Relaxed structures from a DFT study of Se on N's site at the threading mixed (a+c) dislocation in AlN (P63mc)

They can include metastable forms and reference structures, such as a clean host or a free molecule. Learned potentials proposed many of the starting structures, and made any amorphous part.

The defect in the dipole's cell (Al336N335Se, charge -1), relaxed in r2SCAN:
672
Lattice="18.421 -18.8895 1.8583 18.7425 18.8895 -2.6399 0 0 9.9566" pbc="T T T"
N 21.323 8.982 -1.514
N 22.913 11.653 -1.524
Al 27.491 7.23 -1.393
N 16.739 11.74 -1.442
N 19.857 11.694 -1.396
Al 25.945 9.85 -1.254
Al 13.518 9.909 -1.182
N 18.576 14.415 -1.169
N 21.614 14.373 -1.24
N 15.503 14.491 -1.179
Al 24.438 7.205 -1.072
Al 26.07 4.575 -1.042
Al 15.117 7.201 -1.008
Al 22.883 9.87 -0.983
Al 24.476 12.518 -0.997
Al 18.262 7.219 -0.883
Al 21.37 7.203 -0.905
Al 16.666 9.924 -0.93
Al 19.796 9.896 -0.873
Al 15.189 12.664 -0.878
N 20.44 17.104 -0.922
N 17.37 17.175 -0.88
Al 27.882 2.02 -0.783
Al 16.832 4.519 -0.805
Al 19.954 4.524 -0.776
Al 23.032 4.522 -0.848
Al 21.427 12.57 -0.791
Al 31.393 1.28 -0.65
Al 24.826 1.856 -0.697
Al 18.329 12.603 -0.748
Al 29.602 -0.529 -0.561
Al 34.549 1.073 -0.573
Al 18.67 1.825 -0.591
Al 21.752 1.825 -0.622
Al 26.619 -0.783 -0.456
Al 17.084 15.347 -0.494
Al 20.138 15.29 -0.517
N 31.885 4.7 -0.259
Al 18.951 18.021 -0.214
Al 9.45 0.453 -0.065
Al 33.42 3.73 -0.053
Al 28.414 -3.361 -0.047
N 7.098 4.404 -0.015
Al 6.57 0.778 0.071
Al 3.519 0.871 0.092
Al 13.178 -3.682 0.24
N 8.826 7.072 0.278
Al 5.436 3.533 0.399
N 28.989 4.636 0.354
N 10.386 9.861 0.39
N 10.377 4.258 0.47
N 27.443 7.245 0.487
Al 30.36 -6.36 0.558
Al 8.625 3.426 0.602
N 11.963 7.098 0.632
N 25.904 9.877 0.631
Al 11.769 -6.377 0.721
N 8.735 -4.674 0.65
Al 7.188 6.193 0.69
N 13.531 9.905 0.738
N 7.185 -7.283 0.809
Al 30.567 3.872 0.765
N 26.056 4.555 0.839
N 24.417 7.209 0.815
Al 29.022 6.392 0.912
N 15.131 7.185 0.906
N 22.858 9.888 0.909
N 24.425 12.559 0.891
Al 10.259 -9.027 0.993
Al 10.284 -3.877 1.016
N 32.749 -1.469 1.05
N 13.677 4.407 0.954
N 23.04 4.51 1.045
Al 10.361 6.112 1.026
N 18.271 7.213 1.022
N 21.367 7.203 0.99
N 16.67 9.929 0.982
N 19.787 9.908 1.027
N 15.169 12.668 1.028
N 27.923 1.947 1.103
N 16.852 4.497 1.103
N 19.969 4.511 1.125
Al 27.476 9 1.058
N 21.389 12.599 1.106
Al 8.754 -6.421 1.22
N 5.853 -4.582 1.191
Al 32.514 -3.295 1.244
N 24.848 1.828 1.201
Al 11.934 8.956 1.164
N 18.301 12.626 1.156
N 29.572 -0.565 1.319
N 34.537 1.089 1.329
N 31.409 1.409 1.25
N 12.501 1.611 1.325
N 15.6 1.766 1.306
N 18.689 1.806 1.31
N 21.772 1.808 1.278
Al 25.986 6.341 1.318
Al 13.558 11.734 1.339
N 26.631 -0.827 1.439
Al 27.631 3.74 1.399
Al 13.558 6.256 1.405
Al 24.414 8.981 1.386
N 20.061 15.33 1.378
N 16.963 15.378 1.397
N 7.814 -1.974 1.514
N 20.497 -0.901 1.505
N 23.569 -0.894 1.471
Al 12.158 3.44 1.533
Al 22.929 6.307 1.547
Al 15.084 9.015 1.459
N 4.76 -1.837 1.635
N 11.322 -1.334 1.636
N 14.345 -0.992 1.632
N 17.422 -0.913 1.556
Al 24.612 3.635 1.632
Al 16.716 6.317 1.595
Al 19.838 6.317 1.636
Al 18.224 9.02 1.596
Al 21.337 8.992 1.569
Al 16.7 11.738 1.642
Al 22.921 11.651 1.566
N 22.333 -14.389 1.722
N 19.225 -14.324 1.749
N 19.215 -3.608 1.733
N 22.291 -3.613 1.687
N 25.382 -3.593 1.696
Al 34.349 -0.739 1.713
Al 15.318 3.586 1.709
Al 21.543 3.616 1.742
Al 19.839 11.692 1.685
N 18.89 18.063 1.684
Al 7.407 -3.754 1.751
N 28.493 -3.464 1.85
Al 31.335 -0.508 1.798
N 9.421 0.484 1.797
Al 26.452 0.998 1.844
Al 18.446 3.619 1.767
N 33.393 3.801 1.816
Al 21.573 14.358 1.844
Al 15.297 14.483 1.823
N 16.164 -14.254 1.918
N 20.932 -11.685 1.874
N 24.074 -11.747 1.919
N 22.535 -9.026 1.912
N 20.917 -6.317 1.85
N 24.032 -6.329 1.861
N 16.16 -3.63 1.858
Al 23.353 0.922 1.908
Al 29.553 1.335 1.89
Al 18.482 14.404 1.896
Al 18.871 -17.96 1.992
N 17.837 -11.639 1.987
N 19.422 -8.991 1.954
N 25.674 -9.05 2.014
N 17.831 -6.305 1.954
N 27.178 -6.297 1.994
Al 4.433 -3.645 2.015
N 6.577 0.817 1.961
Al 14.124 0.838 2.006
N 3.535 0.899 1.991
Al 17.188 0.903 1.98
Al 20.267 0.912 1.955
N 16.34 -8.976 2.138
N 13.15 -3.758 2.106
Al 22.071 -1.797 2.144
Al 25.157 -1.765 2.123
Al 28.255 -1.629 2.12
Al 33.042 2.018 2.067
Al 20.742 -15.293 2.236
N 14.774 -6.34 2.189
Al 18.997 -1.798 2.189
Al 11.179 0.522 2.18
Al 17.313 17.137 2.203
Al 20.392 17.081 2.152
Al 17.683 -15.23 2.332
N 14.772 -11.598 2.269
Al 20.778 -4.507 2.348
Al 23.868 -4.503 2.337
Al 15.936 -1.821 2.277
Al 9.495 -1.487 2.345
Al 6.366 -1.018 2.3
N 5.458 3.567 2.305
Al 22.47 -12.621 2.426
N 30.395 -6.261 2.438
Al 17.722 -4.504 2.443
Al 26.992 -4.442 2.406
Al 12.898 -1.969 2.399
Al 3.277 -0.922 2.373
Al 19.376 -12.574 2.466
Al 20.974 -9.905 2.505
Al 24.089 -9.942 2.531
N 13.266 -8.973 2.464
Al 19.39 -7.2 2.513
Al 22.481 -7.218 2.462
Al 25.61 -7.215 2.537
N 8.644 3.435 2.496
N 30.428 3.726 2.534
Al 17.896 -9.877 2.626
N 11.717 -6.344 2.599
N 7.209 6.204 2.598
Al 16.32 -12.526 2.666
N 11.726 -11.597 2.691
Al 27.226 -9.978 2.709
Al 16.338 -7.202 2.695
Al 14.713 -4.552 2.655
Al 8.203 1.593 2.659
Al 5.125 1.74 2.676
Al 2.048 1.804 2.693
Al 28.738 -7.188 2.79
N 10.154 -3.66 2.786
N 28.961 6.356 2.793
N 8.81 8.877 2.765
Al 14.84 -9.851 2.896
N 10.207 -8.999 2.873
Al 31.967 4.616 2.851
N 10.414 6.11 2.949
N 27.429 8.974 2.941
Al 13.296 -7.211 3.022
Al 30.429 -4.404 3.01
Al 7.097 4.364 3.049
Al 13.3 -12.473 3.071
N 8.696 -6.364 3.099
Al 11.709 -4.558 3.115
N 32.173 -3.459 3.089
N 11.963 8.941 3.084
N 25.932 6.31 3.204
N 13.546 11.762 3.232
Al 11.789 -9.857 3.285
N 27.531 3.671 3.265
N 13.587 6.239 3.316
Al 8.789 7.055 3.343
N 24.377 8.965 3.274
N 12.141 3.447 3.425
N 22.889 6.284 3.442
N 15.1 9.019 3.37
Al 10.268 -7.254 3.467
N 24.547 3.597 3.523
Al 29.107 4.607 3.481
N 16.713 6.304 3.5
N 19.814 6.302 3.536
N 18.221 9.024 3.499
N 21.319 8.986 3.464
Al 10.327 9.828 3.479
N 22.908 11.655 3.455
N 7.301 -3.666 3.615
N 34.257 -0.753 3.59
N 15.298 3.564 3.616
N 21.496 3.586 3.641
Al 10.412 4.286 3.554
Al 27.493 7.227 3.586
N 19.846 11.704 3.584
N 16.707 11.773 3.552
N 31.299 -0.551 3.666
N 26.4 0.958 3.745
N 18.413 3.594 3.671
Al 11.946 7.116 3.694
Al 25.944 9.849 3.725
N 21.598 14.378 3.735
N 15.382 14.589 3.736
Al 8.85 -4.63 3.77
N 23.302 0.887 3.808
N 29.506 1.28 3.775
Al 13.499 9.943 3.815
N 18.53 14.435 3.791
N 18.881 -17.934 3.895
Al 7.229 -7.264 3.908
N 4.354 -3.597 3.905
N 14.098 0.801 3.9
N 17.152 0.869 3.879
N 20.222 0.879 3.855
N 33.022 2.045 3.942
Al 26.07 4.575 3.935
Al 24.438 7.206 3.906
N 22.024 -1.829 4.045
N 25.108 -1.798 4.027
N 28.197 -1.676 4.01
Al 13.653 4.455 4.016
Al 15.111 7.209 3.973
Al 22.881 9.871 3.994
Al 24.474 12.518 3.981
N 20.756 -15.267 4.138
N 18.951 -1.832 4.088
Al 32.645 -1.66 4.113
N 11.159 0.551 4.054
Al 23.032 4.523 4.13
Al 18.257 7.226 4.096
Al 21.368 7.206 4.073
Al 16.652 9.945 4.05
Al 19.791 9.902 4.104
Al 15.146 12.746 4.105
N 20.427 17.111 4.052
N 17.351 17.195 4.104
N 17.682 -15.205 4.225
N 20.732 -4.533 4.245
N 23.811 -4.533 4.24
N 15.893 -1.862 4.172
N 9.436 -1.379 4.244
N 6.306 -0.962 4.202
Al 27.881 2.015 4.192
Al 16.831 4.522 4.173
Al 19.952 4.526 4.203
Al 18.317 12.621 4.231
Al 21.422 12.573 4.187
N 22.478 -12.602 4.327
Al 5.855 -4.601 4.291
N 17.672 -4.535 4.335
N 26.869 -4.499 4.294
N 12.878 -2.025 4.277
N 3.217 -0.873 4.271
Al 31.385 1.24 4.314
Al 24.825 1.855 4.28
N 19.371 -12.556 4.361
N 20.961 -9.9 4.403
N 24.088 -9.944 4.437
N 19.357 -7.212 4.408
N 22.457 -7.232 4.364
N 25.591 -7.243 4.446
Al 29.566 -0.53 4.44
Al 34.493 0.992 4.389
Al 12.502 1.681 4.396
Al 15.584 1.799 4.381
Al 18.668 1.827 4.387
Al 21.75 1.826 4.356
N 17.87 -9.871 4.517
N 14.648 -4.59 4.538
Al 26.604 -0.793 4.525
N 8.152 1.66 4.55
Al 20.119 15.295 4.455
Al 17.033 15.367 4.488
Al 17.4 -17.013 4.626
N 16.301 -12.505 4.551
N 16.291 -7.217 4.583
Al 7.755 -2.046 4.615
Al 17.406 -0.888 4.635
Al 20.476 -0.882 4.584
Al 23.546 -0.873 4.55
N 2.002 1.848 4.592
N 5.084 1.789 4.574
N 28.692 -7.295 4.671
N 29.844 -4.591 4.729
Al 4.718 -1.867 4.713
Al 11.292 -1.213 4.732
Al 14.332 -0.949 4.709
N 31.878 4.668 4.715
Al 19.255 -14.365 4.835
Al 22.348 -14.421 4.797
N 14.799 -9.859 4.781
Al 19.198 -3.592 4.815
Al 22.259 -3.597 4.767
Al 25.321 -3.57 4.785
Al 28.346 -3.478 4.791
Al 18.945 18.028 4.771
N 13.255 -12.491 4.947
N 13.237 -7.24 4.905
Al 20.906 -6.306 4.929
Al 24.004 -6.316 4.932
Al 16.159 -3.605 4.945
Al 9.448 0.453 4.914
Al 33.419 3.699 4.917
Al 16.218 -14.302 5.01
Al 24.065 -11.76 4.989
Al 20.943 -11.701 4.954
Al 19.431 -8.991 5.036
Al 22.527 -9.025 4.987
Al 17.835 -6.295 5.039
N 11.623 -4.639 4.982
Al 6.565 0.778 5.05
N 7.097 4.404 4.964
Al 17.87 -11.657 5.074
Al 25.649 -9.05 5.08
Al 27.123 -6.275 5.058
Al 3.509 0.869 5.071
N 11.741 -9.881 5.166
Al 16.366 -8.977 5.229
Al 13.177 -3.683 5.219
N 10.209 -7.286 5.345
Al 30.232 -6.364 5.308
Al 14.794 -6.322 5.285
N 29.018 4.605 5.342
N 8.825 7.076 5.26
Al 14.826 -11.626 5.366
Al 5.433 3.533 5.377
N 10.373 9.876 5.392
N 10.378 4.261 5.45
N 27.452 7.234 5.465
Al 13.31 -8.989 5.559
N 8.732 -4.674 5.629
Al 8.624 3.428 5.581
N 11.965 7.11 5.611
N 25.909 9.872 5.609
Al 11.769 -6.378 5.7
Al 7.188 6.195 5.67
N 13.515 9.973 5.727
Al 11.788 -11.63 5.792
N 7.183 -7.283 5.788
Al 30.59 3.789 5.767
N 26.058 4.554 5.816
N 24.42 7.206 5.793
N 13.676 4.412 5.932
Al 29.033 6.372 5.886
N 15.125 7.202 5.884
N 22.862 9.883 5.886
N 24.431 12.555 5.868
Al 10.259 -9.028 5.972
Al 10.283 -3.879 5.994
N 32.719 -1.448 5.982
N 23.04 4.51 6.022
Al 10.363 6.119 6.003
N 18.269 7.216 5.999
N 21.368 7.201 5.968
Al 27.481 8.991 6.034
N 16.669 9.94 5.955
N 19.79 9.902 6.003
N 15.176 12.743 6.019
N 27.919 1.945 6.079
N 16.85 4.502 6.081
N 19.968 4.512 6.102
Al 11.936 8.979 6.137
N 18.322 12.622 6.134
N 21.399 12.594 6.084
Al 8.752 -6.422 6.199
N 5.847 -4.581 6.17
N 31.373 1.476 6.2
N 24.844 1.832 6.178
N 29.558 -0.537 6.319
N 34.515 1.099 6.285
N 12.501 1.613 6.303
N 15.599 1.768 6.284
N 18.688 1.808 6.288
N 21.769 1.809 6.256
Al 25.99 6.339 6.296
Al 13.48 11.877 6.284
N 23.561 -0.891 6.449
N 26.609 -0.813 6.415
Al 27.633 3.737 6.372
Al 13.557 6.264 6.383
Al 15.073 9.045 6.428
Al 24.417 8.978 6.364
N 20.132 15.333 6.351
N 17.169 15.387 6.379
N 17.345 -16.984 6.518
N 7.812 -1.973 6.492
N 17.421 -0.912 6.534
N 20.494 -0.9 6.484
Al 12.158 3.443 6.51
Al 22.93 6.306 6.525
Al 21.339 8.988 6.546
Al 22.929 11.645 6.543
Al 32.444 -3.234 6.606
N 4.754 -1.835 6.612
N 11.322 -1.333 6.614
N 14.345 -0.992 6.611
Al 24.612 3.637 6.61
Al 16.712 6.325 6.571
Al 19.837 6.318 6.613
Al 18.222 9.023 6.572
Al 16.699 11.747 6.601
N 22.328 -14.391 6.7
N 19.215 -14.335 6.728
Al 30.14 -4.212 6.663
Al 7.404 -3.754 6.728
N 19.212 -3.609 6.712
N 22.283 -3.613 6.668
N 25.363 -3.586 6.692
N 28.385 -3.419 6.679
Al 34.32 -0.734 6.697
Al 15.317 3.589 6.687
Al 18.444 3.621 6.745
Al 21.542 3.617 6.72
Al 19.85 11.68 6.661
N 18.94 18.079 6.666
N 20.914 -6.318 6.829
N 24.024 -6.328 6.84
N 16.159 -3.63 6.837
Al 31.324 -0.53 6.782
N 9.421 0.485 6.776
Al 26.445 1.006 6.822
N 33.39 3.807 6.792
Al 21.615 14.353 6.822
N 16.158 -14.268 6.893
N 20.929 -11.689 6.853
N 24.073 -11.747 6.898
N 19.42 -8.993 6.933
N 22.533 -9.027 6.891
N 17.829 -6.307 6.933
N 6.575 0.818 6.939
Al 20.265 0.913 6.933
Al 23.351 0.924 6.886
Al 29.543 1.338 6.881
Al 18.595 14.391 6.882
Al 15.543 14.544 6.873
Al 18.852 -17.972 6.973
N 17.834 -11.644 6.965
N 25.672 -9.046 6.992
N 27.157 -6.272 6.972
Al 4.426 -3.644 6.99
Al 14.124 0.839 6.984
N 3.531 0.901 6.968
Al 17.187 0.904 6.958
N 16.338 -8.979 7.117
N 13.151 -3.758 7.084
Al 22.067 -1.796 7.124
Al 25.148 -1.757 7.106
Al 28.229 -1.617 7.06
Al 33.034 2.026 7.051
Al 20.423 17.08 7.131
Al 20.736 -15.297 7.215
N 14.769 -11.609 7.249
N 14.773 -6.342 7.168
N 30.294 -6.19 7.202
Al 18.995 -1.798 7.168
Al 11.179 0.523 7.158
Al 17.363 17.155 7.163
Al 17.669 -15.253 7.305
Al 20.774 -4.508 7.327
Al 23.86 -4.504 7.317
Al 15.936 -1.821 7.255
Al 9.495 -1.486 7.322
Al 6.364 -1.018 7.278
N 5.458 3.57 7.284
Al 19.372 -12.581 7.443
Al 22.469 -12.622 7.404
N 13.267 -8.977 7.442
Al 22.479 -7.219 7.44
Al 17.721 -4.505 7.422
Al 26.988 -4.422 7.383
Al 12.898 -1.969 7.377
Al 3.272 -0.921 7.35
Al 20.972 -9.907 7.483
Al 24.088 -9.94 7.509
Al 19.389 -7.202 7.492
Al 25.611 -7.21 7.511
N 8.643 3.437 7.474
N 30.43 3.738 7.547
Al 16.318 -12.538 7.644
Al 17.894 -9.881 7.604
N 11.719 -6.346 7.578
Al 14.713 -4.553 7.634
Al 8.202 1.595 7.638
N 7.213 6.213 7.578
N 11.73 -11.606 7.669
Al 27.223 -9.97 7.695
Al 16.337 -7.205 7.674
Al 28.769 -7.131 7.733
Al 5.123 1.741 7.654
Al 2.045 1.807 7.672
N 10.158 -3.661 7.762
Al 31.968 4.631 7.832
N 28.959 6.364 7.767
Al 14.838 -9.859 7.874
N 10.211 -9.003 7.852
N 10.415 6.114 7.925
N 27.429 8.976 7.918
Al 13.297 -12.498 8.045
Al 13.297 -7.214 8
Al 7.098 4.368 8.027
N 8.7 -6.367 8.077
Al 11.711 -4.56 8.092
N 11.974 8.939 8.055
N 27.527 3.67 8.239
N 25.932 6.31 8.183
N 13.58 11.737 8.232
Al 11.791 -9.865 8.263
N 32.881 -3.041 8.327
N 13.588 6.239 8.294
Al 8.796 7.067 8.32
N 15.117 9.004 8.34
N 24.379 8.964 8.252
Al 10.27 -7.258 8.445
N 12.141 3.448 8.403
N 22.891 6.283 8.42
Al 10.358 9.861 8.438
N 24.547 3.598 8.502
Al 10.411 4.287 8.53
Al 29.093 4.62 8.451
N 16.717 6.299 8.477
N 19.818 6.298 8.514
N 18.232 9.013 8.476
N 7.312 -3.667 8.591
N 34.393 -0.597 8.581
N 15.299 3.564 8.594
N 18.414 3.592 8.649
N 21.497 3.585 8.619
Al 8.857 -4.632 8.746
N 31.363 -0.486 8.65
N 26.402 0.965 8.724
Al 11.946 7.115 8.671
N 20.224 0.878 8.834
N 23.305 0.886 8.787
N 29.512 1.293 8.767
N 18.874 -17.929 8.873
Al 7.235 -7.269 8.885
N 4.381 -3.597 8.88
N 14.098 0.801 8.878
N 17.153 0.868 8.857
N 33.037 2.085 8.939
N 22.032 -1.83 9.025
N 25.123 -1.793 9.009
N 28.208 -1.659 8.969
N 11.161 0.551 9.031
Al 13.652 4.454 8.993
N 20.755 -15.264 9.116
N 18.955 -1.832 9.066
Al 32.825 -1.462 9.11
N 17.678 -15.203 9.197
N 20.745 -4.532 9.225
N 23.848 -4.531 9.22
N 15.895 -1.861 9.15
N 9.441 -1.38 9.222
N 6.316 -0.961 9.179
N 3.239 -0.871 9.249
N 19.372 -12.555 9.338
N 22.48 -12.598 9.306
N 22.47 -7.228 9.343
Al 5.872 -4.606 9.268
N 17.677 -4.534 9.314
N 27.006 -4.456 9.304
N 12.88 -2.025 9.255
N 20.965 -9.898 9.381
N 24.097 -9.935 9.416
N 19.362 -7.211 9.387
N 25.627 -7.223 9.426
Al 12.503 1.682 9.374
Al 15.585 1.798 9.359
N 16.303 -12.503 9.529
N 17.872 -9.87 9.495
N 14.65 -4.589 9.517
Al 23.554 -0.873 9.53
N 8.156 1.661 9.528
Al 17.387 -17.012 9.597
N 27.247 -9.985 9.608
N 16.293 -7.215 9.561
Al 7.761 -2.049 9.592
Al 17.409 -0.889 9.613
Al 20.481 -0.884 9.563
N 5.092 1.79 9.552
N 2.018 1.855 9.57
N 28.812 -7.189 9.678
Se 30.664 -4.147 9.688
Al 22.278 -3.597 9.744
Al 4.733 -1.868 9.69
Al 11.294 -1.213 9.71
Al 14.333 -0.949 9.687
Al 19.252 -14.364 9.81
Al 22.348 -14.419 9.775
N 14.8 -9.856 9.759
Al 19.205 -3.592 9.792
Al 25.367 -3.565 9.756
N 13.256 -12.484 9.922
Al 20.944 -11.7 9.932
N 13.238 -7.238 9.883
Al 20.913 -6.305 9.907
Al 24.021 -6.313 9.913
Al 16.161 -3.605 9.923
Al 16.217 -14.301 9.987
Al 24.068 -11.755 9.967
Al 19.433 -8.99 10.014
Al 22.531 -9.022 9.966
Al 17.838 -6.294 10.017
Al 27.17 -6.263 10.045
N 11.624 -4.638 9.96
Al 17.871 -11.656 10.052
N 11.742 -9.879 10.144
Al 25.657 -9.039 10.061
Al 16.367 -8.976 10.206
Al 14.827 -11.623 10.341
N 10.21 -7.285 10.323
Al 14.795 -6.322 10.262
Al 13.311 -8.987 10.536
Al 11.788 -11.627 10.768
N 17.384 -16.939 11.496
